With PET-OMat-S (machine-learned potential), we obtain for substitutional Zn on the Al site (Zn_Al) (6-fold site) in Y3Ag2Al7 [No. 12] (1 out of 21) an energy of substitution of 0.17 eV.
With HSE06, we obtain for substitutional Sr on the Hf site (Sr_Hf) in dihafnium sulfide [No. 194] (1 out of 16) (remark: doubtful: it includes the strain energy of another functional's geometry) an energy of substitution of 2.05 eV.
Calculations on substitutional Ru on the Si site (Ru_Si) in thortveitite-type yttrium disilicate (1 out of 6) with HSE06 yield an energy of substitution of 7.76 eV.
With AM05, we obtain for substitutional Nb on the Ge site (Nb_Ge) in chalcopyrite zinc germanium phosphide [No. 122] (1 out of 8) (remark: doubtful: it includes the strain energy of another functional's geometry) an energy of substitution of 0.99 eV.